{"formula": "Au2Cu3Zn3", "sg": "#47", "case": "Cd substituting for Cu (next to 4 Au, 4 Cu and 4 Zn), substituted fraction x = 1/12", "xc": "PBEsol", "substitutional energy [eV]": 0.26}
{"formula": "SrPd5Bi2(001) surface", "sg": "#71", "case": "thickness t = 17.2 Å", "xc": "PBEsol", "computed band-gap energy [eV]": 0.00}
{"formula": "AgSnBi(110) surface", "sg": "#107", "case": "thickness t = 11.9 Å", "xc": "r2SCAN", "computed band-gap energy [eV]": 0.00}
{"formula": "Zr2TiGeO8", "sg": "I-4", "case": "Ga substituting for Ge, 1 in 4", "xc": "r2SCAN", "lattice parameter a [Å]": 4.933, "unit-cell edge length c [Å]": 10.51, "doped-site bond distance d_avg, averaged over the 4 nearest neighbours [Å]": 1.849, "per-atom volume change ΔV/V_0 [%]": 0.413}
{"formula": "AuCuSn", "sg": "#129", "xc": "PET-OMat-S (machine-learned potential)", "volume [Å³ per atom]": 18.8}
{"formula": "Ta3TiC3Si", "sg": "#8", "case": "neutral vacant C site (next to 3 Ta and 2 Ti), calculated in a cell of 24 atoms", "xc": "r2SCAN", "remark": "doubtful: this method may have relaxed the cell to another structure than the given one", "near-Fermi-level density of states (DOS, window half-width ≈ 0.4 eV) [states/eV per atom]": 0.347}
{"formula": "CeTeCl(001) surface", "sg": "#129", "case": "thickness t = 8.1 Å", "xc": "PBEsol", "average nearest-neighbor distance ⟨d_NN⟩ [Å]": 3.056, "geometric slab thickness excluding atomic radii [Å]": 6.056, "shortest interatomic distance [Å]": 2.933}
{"formula": "wurtzite BeO", "case": "P substituting for O, substituted fraction x = 1/36", "xc": "r2SCAN", "lattice parameter a [Å]": 2.716, "unit-cell edge length c [Å]": 4.425, "doped-site bond distance d_avg, averaged over the 4 nearest neighbours [Å]": 1.971, "per-atom volume change ΔV/V_0 [%]": 3.164}